Computed values

compound & space group & method & net magnetic moment [μB per atom] \\
\hline
Rb$_{4}$CrS$_{4}$ & #114 & DFT (PBE) & 0.00 \\
bismuth oxyselenide (Bi$_{2}$O$_{2}$Se) & #139 & r2SCAN+D4 & 0.00 \\